Calculated properties

* α-quartz SiO2(10-10) with 7.6 vicinal silanols per nm², B atom (bonded to 3 Cl, and to O of the surface) of intact adsorbed BCl3, coverage 0.76 per nm²: PBEsol ΔSCF on r2SCAN+rVV10 geometries (remark: its lab check passed, but had no case like this) B 1s BE (vs. E_vac of the adsorbate-free surface, one-point calibration to experiment) 198.99 eV